First-principles data

PBEsol ΔSCF on r2SCAN geometries run on HfZrO4 (Pc), Ta on Hf's site next to a vacancy of O, polar orthorhombic phase, Hf and Zr in alternate (001) planes, charge +1, on the O site with 2 Hf at 2.13 to 2.25 Å and 2 Zr at 2.13 to 2.26 Å, atom: Ta with 6 O at 1.93 to 2.19 Å, part of the defect (remark: such values missed their lab check, which had only other elements; the frozen core may make Ta's shifts 10 to 20% too large) finished: Ta 4f XPS chemical shift vs. Ta on the Hf site (q = +1) = -1.08 eV